DFT results

* La2GeI2 (R-3m, #166), 2D form, 1 layer: PBEsol+D3(BJ) energy of formation -1.46 eV per atom
* FeV2 (P-3m1, #164): r2SCAN+rVV10 energy of formation -0.04 eV per atom
* InLa2Ge (Amm2, #38): HSE06 (remark: doubtful: it includes the strain energy of another functional's geometry) energy of formation -0.79 eV per atom
* Ta4Nb3W3 (Amm2): PET-MAD-S 1.6 (machine-learned potential) energy of formation -0.04 eV per atom
* ordered Ba0.5Sr1.5ZrS2Te2 (Amm2, #38): PBEsol energy of formation -1.67 eV per atom
* Ti2MoAu (Fm-3m): r2SCAN energy of formation -0.30 eV per atom
* RhMgSr2O6 (I4/m, #87): HSE06 (remark: not the ground state; doubtful: it includes the strain energy of another functional's geometry) energy of formation -1.93 eV per atom
* Ag2TeSeS (Cm, #8): PBEsol energy of formation 0.02 eV per atom
* Sn3ZrZn2O10 (Cm, #8): SevenNet-0 (machine-learned potential) energy of formation -1.88 eV per atom
* CaPd2Sb (Pnma): LDA (remark: doubtful: it includes the strain energy of another functional's geometry) energy of formation -0.77 eV per atom
* Al3PtNb2 (P6_3/mmc, #194): r2SCAN energy of formation -0.78 eV per atom
* α-cristobalite germanium oxide (P4_12_12, #92): PBEsol energy of formation -1.65 eV per atom [experiment: GeO2 (phase not stated): formation enthalpy -535 kJ/mol, or -1.85 eV/atom]
* SnGaPt4 (P4/mmm, #123): r2SCAN energy of formation -0.46 eV per atom
* chromium tetraphosphide (CrP4) (C2/c, #15): HSE06 (remark: doubtful: it includes the strain energy of another functional's geometry) energy of formation -0.18 eV per atom
* RbKBa4Bi2O10 (C2/m): PBEsol+D3(BJ) (remark: doubtful: it includes the strain energy of another functional's geometry) energy of formation -2.07 eV per atom
* Au3Zn8 (C2/m): BLYP (remark: doubtful: it includes the strain energy of another functional's geometry) energy of formation -0.09 eV per atom